{"formula": "AlN(10-10) with one NH2 adsorbed at each top-layer Al site and one H at each top-layer N site", "case": "Ga atom (bonded to 3 C, and to N of the surface) of intact adsorbed GaMe3, surface coverage 1.08 nm⁻²", "xc": "PBEsol ΔSCF on r2SCAN+rVV10 geometries", "remark": "its lab check passed, but had no case like this; its calibration, in a metal, may not carry over", "core-level Ga 2p3/2 binding energy (from the vacuum level of the adsorbate-free surface, calibrated to one measured line) [eV]": 1120.10}
{"formula": "decomposition of surface-bound HCOOH to surface-bound CHOH and O on Mo(110) with 4.5 coadsorbed N(CH3)2 per nm²", "case": "1.12 nm² surface supercell", "xc": "RPBE//rev-vdW-DF2", "remark": "the layer rearranges into a higher form than its reference, and a lower one may exist; the reactant is unbound in this method, so this means little", "activation barrier from the adsorbed reactant [eV]": 0.33}
{"formula": "glassy Zn2SiO4", "case": "reaction Zn-O + H2 → Zn-H + H-O of one molecule with one Zn-O bond, one typical site: 1.94 Å bond, attacked Zn with 4 O neighbors, leaving O with 1 Si and 2 Zn neighbors, angles to the bond 101° and 134°", "xc": "rev-vdW-DF2 on r2SCAN+rVV10 geometries", "remark": "not checked against measurements; a learned potential made the glass; the search is unsure in glasses with a metal", "energy of the molecule beside the bond before it reacts (relative to the free gas and the empty glass) [eV]": 0.55}
{"formula": "the aqueous cleavage of the Si-H bond of Si(SiH3)2(OH)-H (a cluster model of silicon) by water (helped by NH3)", "case": "3 further explicit waters, etchant at 1 mol/L, associative path", "xc": "PBE0-D3(BJ)/SMD//B3LYP-D4", "remark": "this method missed its lab check; the change with temperature is unreliable; rough, as its top isn't a saddle", "log10 of the Eyring rate per bond in s⁻¹ (80 °C, 1 mol/L of etchant)": 1.3}
{"formula": "gas-phase oxidative addition CuCp + H2O → CuHCp(OH)", "xc": "transition-state theory with Eckart tunneling on PBE0-D3(BJ)//ωB97X-D3(BJ)", "remark": "the same calculation in ωB97M-V missed its lab check on rates; may be far slower at low pressure", "log10 of the rate constant in cm³ molecule⁻¹ s⁻¹ (100 °C, high-pressure limit)": -23.2, "log10 of the rate constant in cm³ molecule⁻¹ s⁻¹ (200 °C, high-pressure limit)": -20.9, "log10 of the rate constant in cm³ molecule⁻¹ s⁻¹ (300 °C, high-pressure limit)": -19.4, "log10 of the rate constant in cm³ molecule⁻¹ s⁻¹ (400 °C, high-pressure limit)": -18.3}
{"formula": "reaction Ru(C6H6)(chd)* + O* → Ru(cyclo[CCHCHCHCHCH])(chd)* + OH* on Ru(10-11)", "case": "chd: 1,3-cyclohexadiene", "xc": "harmonic transition-state theory on RPBE//rev-vdW-DF2", "log10 of the forward rate constant in s⁻¹ (200 °C, per site at unit coverages)": -0.8, "log10 of the forward rate constant in s⁻¹ (300 °C, per site at unit coverages)": 1.7, "log10 of the forward rate constant in s⁻¹ (400 °C, per site at unit coverages)": 3.5}
{"formula": "additional Mn atom in porous low-k organosilicate (SiCOH) containing two CH3 groups for every three Si", "case": "defect charge +2, E_F at mid-gap, mean over cells (lowest-energy site in each)", "xc": "HSE06 on r2SCAN geometries", "remark": "not checked against measurements; the glass is a bond-switching model", "solution energy (against a free Mn atom) [eV]": -0.66}
{"formula": "InGaZnO4 (amorphous, quench rate = 3 K/ps)", "case": "In atom (bonded to 5 O; to 4 O without the defect; 3.42 Å from the defect) at an O vacancy (charge +2; the missing O was bonded to 2 Ga and 2 Zn; nearest metals Ga at 2.1 Å, Zn at 2.2 Å, Zn at 2.3 Å, Ga at 2.4 Å and In at 3.4 Å)", "xc": "HSE06 on r2SCAN geometries", "remark": "such values missed their lab check, which had only other elements; a learned potential made the glass", "quadrupole coupling C_Q of ¹¹⁵In [MHz]": -265}
{"formula": "α-quartz SiO2", "sg": "P3221", "case": "Al on Si's site next to Sn on Si's site, charge +1, spin 1, about C1 symmetry, nucleus: Sn with 4 O at 1.87 to 2.05 Å, part of the defect, 2.05 Å from the atom with the most spin", "xc": "DD-PBE0 on HSE06 geometries", "remark": "HSE06, which gave the structure, may spread the hole too far; the isotropic part lacks core polarization", "isotropic ¹¹⁹Sn hyperfine coupling a [MHz]": 76.3, "axial ¹¹⁹Sn hyperfine coupling b (A∥ = a + 2b) [MHz]": 5.27}
{"formula": "amorphous In-Ga-Zn oxide (In:Ga:Zn = 2:3:1)", "case": "O atom (bonded to 3 Ga; 3.49 Å from the defect) at an O vacancy holding two H (charge 0; as two H on metals; the missing O was bonded to 1 In, 2 Ga and 1 Zn; nearest metals Ga at 2.0 Å, Ga at 2.2 Å, In at 2.3 Å, Zn at 2.8 Å and Ga at 3.4 Å)", "xc": "r2SCAN", "remark": "not checked against measurements; a learned potential made the glass; with the core hole its sign may differ", "initial-state O 1s binding-energy shift (relative to its element's mean in the defect-free film) [eV]": -0.06, "initial-state O 1s binding-energy shift (relative to the same atom without the defect) [eV]": -0.05}
{"formula": "4H-SiC", "sg": "P63mc", "case": "Be on Si's site next to interstitial O, 4H polytype, charge 0, on the Si site with 4 C at 1.89 to 1.90 Å, atom: Be with 1 O at 1.50 Å and 2 C at 1.71 Å, part of the defect", "xc": "r2SCAN", "Bader charge of Be (ground state) [e]": 1.64}
{"formula": "layered hexagonal (held flat) AlN with Ga on 8.33% of the cation sites and Gd on 8.33% of the cation sites", "case": "stress-free, one quasi-random Al40Ga4Gd4N48 cell", "xc": "LDA", "remark": "not checked against measurements", "lattice constant a [Å]": 3.343, "lattice constant c [Å]": 4.248}
{"formula": "amorphous ternary oxide containing gallium and zinc in a mole ratio of 1 to 2", "case": "O atom (bonded to 1 Ga and 2 Zn; 2.58 Å from the defect) at interstitial H (charge -1; as H on metal; nearest metals Zn at 1.6 Å, Zn at 1.7 Å, Zn at 2.3 Å, Zn at 2.5 Å and Ga at 2.9 Å)", "xc": "r2SCAN", "remark": "such values missed their lab check; a learned potential made the glass; usually not the lowest form at this charge", "quadrupole coupling C_Q of ¹⁷O [MHz]": 4.36, "field-gradient asymmetry η": 0.44}
{"formula": "dissociation of adsorbed NH3 into adsorbed NH2 and H on NH-precovered Al/Ni-terminated NiAl(110) (6.4 NH/nm²)", "case": "0.94 nm² surface supercell", "xc": "optB88-vdW//rev-vdW-DF2", "remark": "not checked against measurements; the surface itself rearranges", "reaction energy (each species adsorbed separately) [eV]": -0.13}
{"formula": "reaction SiH3Cl* → SiH3* + Cl* on Si-terminated IrSi(011) (axes b < a < c) precovered with 4.4 PF3 per nm²", "case": "1.57 nm² surface supercell", "xc": "optB88-vdW//rev-vdW-DF2", "remark": "the same calculation in rev-vdW-DF2 missed its lab check on clean surfaces' barriers; an adsorbed state may be short-lived; only an estimate, as no saddle converged", "reverse activation barrier from the separately adsorbed products [eV]": 1.13}
{"formula": "Ru(chd)(CO)3 adsorbed on Al-terminated RuAl(100) precovered with 22.3 Ru per nm²", "case": "1.61 nm² cell, chd: 1,3-cyclohexadiene", "xc": "optB88-vdW//rev-vdW-DF2", "remark": "the same calculation in rev-vdW-DF2 missed its lab check on clean surfaces; the surface itself rearranges; the layer rearranges into a higher form than its reference, and a lower one may exist; an adsorbate's ring lies on the surface, and has nearly left its metal; it may split as it lands; the search may have missed a lower arrangement of the layer", "adsorption energy (negative if bound) [eV]": -5.12}
{"formula": "post-reactive complex for WH3F3 + AlH3 → WH4F2 + AlH2F (ligand exchange, gas phase)", "case": "spin singlet", "xc": "r2SCAN-D4//ωB97X-D3(BJ)", "remark": "not checked against measurements", "enthalpy at 298 K relative to the separated reactants [kJ/mol]": -249.3}
{"formula": "wurtzite CdS", "sg": "P6_3mc, no. 186", "case": "bismuth atom occupying a cadmium lattice site", "xc": "HSE06", "distance from the Bi atom to its nearest neighbour, S (charge +1) [Å]": 2.67, "displacement of the Bi atom from the lattice site (charge +1) [Å]": 0.03}
{"formula": "hexagonal TaN", "sg": "P-6m2, no. 187", "case": "interstitial iodine diffusion, in its equilibrium configuration I kicks out a host N and occupies its site, at the rate-limiting transition state for 3D diffusion, I coordinated by 2 N and 3 Ta, host N displaced off-lattice", "xc": "r2SCAN", "Bader charge of I [e]": 0.35, "Bader volume of I [Å³]": 16.0}
{"formula": "oxidation of the Si–Ge bond in the SiGe cluster model Si(GeH3)(OH)2-GeH3 by H2O2 in aqueous solution", "case": "1 extra explicit H2O, etchant concentration 1 mol/L, multi-step oxidative route", "xc": "B3LYP-D4/C-PCM", "remark": "this method missed its lab check; ωB97M-V's barriers for Ge and SiGe are far above those from measured etch rates", "Gibbs energy rise at 25 °C (between the two points that set ωB97M-V's barrier) [kJ/mol]": 108.7}
{"formula": "atomic O on Me-amd/Rh(111) (2.5 Me-amd per nm²)", "case": "1.57 nm² cell, Me-amd: N,N'-dimethylacetamidinate", "xc": "rev-vdW-DF2", "shortest bond from adsorbate O to surface Rh [Å]": 2.01}
{"formula": "reaction Hf(cyclo[CCHCHCHCH])Cp(NH)Cl* → HfCp(NH)Cl* + cyclo[CCHCHCHCH]* on Hf/N-terminated HfN(100)", "xc": "harmonic transition-state theory on optB88-vdW//rev-vdW-DF2", "remark": "the same calculation in rev-vdW-DF2 missed its lab check on barriers; DFT didn't follow the whole path", "log10 of the forward rate constant in s⁻¹ (200 °C)": 2.3, "log10 of the forward rate constant in s⁻¹ (300 °C)": 4.0, "log10 of the forward rate constant in s⁻¹ (400 °C)": 5.2, "log10 of the backward rate constant in s⁻¹ (300 °C, per site at unit coverages)": 6.3}
{"formula": "orthorhombic antipolar Hf0.5Zr0.5O2 (space group No. 61, Pbca) containing zinc on 3.12% of its cation sites and charge-balancing oxygen vacancies on 1.56% of its O sites", "case": "0% biaxial strain relative to the polar phase's (001) plane, lowest-energy orientation for this phase, one Zr16Hf15ZnO63 SQS cell", "xc": "r2SCAN+rVV10", "mean Bader charge of Zn [e]": 1.38, "mean Bader charge of Hf [e]": 2.73, "mean Bader charge of Zr [e]": 2.69, "mean Bader charge of O [e]": -1.35}
{"formula": "sapphire (Al2O3)", "case": "carbon atom occupying an oxygen lattice site neighboring a hafnium atom occupying an aluminum lattice site, charge 0, spin 1/2, about C1 symmetry, nucleus: O with 4 Al at 1.85 to 2.01 Å, 2.67 Å from the atom with the most spin", "xc": "HSE06", "net p spin on the atom (in its PAW sphere) [electrons]": 0.022}
{"formula": "AlF3/α-AlF3(01-12) with one AlF3 unit added", "case": "ligand transfer F* + Al(NMe2)3 → NMe2* + AlF(NMe2)2, which hands NMe2 to the added Al atom (originally bonded to 5 F), surface unit cell of 1.92 nm²", "xc": "RPBE//r2SCAN+rVV10", "remark": "not checked against measurements", "energy of the most strongly bound state found (relative to the separated reactants) [eV]": -1.21}
{"formula": "amorphous In-Ga-Zn-O (In:Ga:Zn = 3:1:1)", "case": "mean spectrum of 8 random O atoms, non-defective cell, melt-quench realization 8, spectrum broadened by 1 eV, photon energies calibrated using the experimental ZnO peak", "xc": "LAK with a full core hole on r2SCAN geometries", "remark": "such values missed their lab check; a learned potential made the glass", "onset of the O K-edge absorption (where the cross-section reaches 0.25 Mb) [eV]": 531.63, "centroid of the O K-edge absorption (over 528 to 548 eV) [eV]": 538.37, "peak energy of the O K-edge absorption (the only peak) [eV]": 534.0}
{"formula": "interstitial O in amorphous In-Ga-Zn-O with an In:Ga:Zn atomic ratio of 1:1:2", "case": "mean across sites", "xc": "r2SCAN + transition-state theory", "remark": "a learned potential made the glass; not checked against measurements; it may sooner change its charge at some sites; a lower hop is often missed", "log10 of the lowest-barrier hop's rate per second (charge -2, the spare oxide ion moves on, at 100 °C)": 1.8, "log10 of the lowest-barrier hop's rate per second (charge -2, the spare oxide ion moves on, at 250 °C)": 5.1, "log10 of the lowest-barrier hop's rate per second (charge -2, the spare oxide ion moves on, at 400 °C)": 7.0}
{"formula": "hydroxylated (-111) surface of monoclinic HfO2 (2.3 terminal OH/nm², 2.3 bridging OH/nm², 2.3 H2O/nm²)", "case": "Hf atom (in C6H19HfN3; bonded to 3 N, and to 3 O of the surface) of reacted Hf(NMe2)4 (split into C6H19HfN3 (with H from the slab, on Hf and O) and C2H7N (with H from the slab, with no bond to the surface)), surface coverage 0.76 nm⁻²", "xc": "PBEsol ΔSCF on r2SCAN+rVV10 geometries", "remark": "not checked against measurements; other products may be lower; less sure for a transition metal in a compound", "core-level Hf 4f7/2 binding-energy shift (relative to Hf bonded to 4 N in gaseous Hf(NMe2)4) [eV]": 0.50}
{"formula": "reaction Ir(hfac)(CO)2* → Ir(CF3C(O)CC(CF3)O)(CO)2* + H* on Ir(111) precovered with 7.4 Si per nm²", "case": "1.61 nm² cell, hfac: hexafluoroacetylacetonate", "xc": "optB88-vdW//rev-vdW-DF2", "remark": "the same calculation in rev-vdW-DF2 missed its lab check on clean surfaces' barriers; the surface itself rearranges", "activation barrier from the adsorbed reactant [eV]": 2.04, "energy of the transition state relative to the gas-phase reactant [eV]": -1.44, "energy of the transition state less that on the clean surface, both relative to the gas [eV]": 0.22}
{"formula": "diamond cubic Si", "sg": "Fd-3m", "case": "B on Si's site next to Te on Si's site, charge 0, spin 1/2, about Cs symmetry, nucleus: Si with 3 Si at 2.34 Å and 1 Te at 2.64 Å, 4.21 Å from the atom with the most spin", "xc": "DD-PBE0 on HSE06 geometries", "remark": "the cell is far too small for this state; sensitive to the k-mesh", "net spin on the atom (in its Voronoi cell) [electrons]": 0.066}
{"formula": "wurtzite GaN", "sg": "P6_3mc, no. 186", "case": "arsenic atom occupying a nitrogen lattice site neighboring a cadmium atom occupying a gallium lattice site, charge 0, spin 1/2, about Cs symmetry, nucleus: As with 3 Ga at 2.27 to 2.28 Å and 1 Cd at 2.47 Å, part of the defect and with the most spin", "xc": "r2SCAN on HSE06 geometries", "remark": "the isotropic part lacks core polarization; in a test radical the isotropic part was over 25% off the all-electron value", "isotropic ⁷⁵As hyperfine coupling a [MHz]": 46.0, "axial ⁷⁵As hyperfine coupling b (A∥ = a + 2b) [MHz]": 183}
{"formula": "amorphous In-Ga-Zn-O (In:Ga:Zn = 2:1:3)", "case": "O atom (of those within 4 Å) whose 1s level changes most at an O vacancy (charge +2)", "xc": "r2SCAN", "remark": "such values missed their lab check; a learned potential made the glass; some sites include a lasting rearrangement of the glass", "size of the quadrupole coupling C_Q of ¹⁷O (mean over the 7 sites where it's bonded to 1 In and 3 Zn) [MHz]": 2.31}